{"formula": "TiNiAl2", "sg": "P4/mmm", "case": "(110) surface, 8.0 Å film", "xc": "HSE06", "work function φ [eV]": 4.5}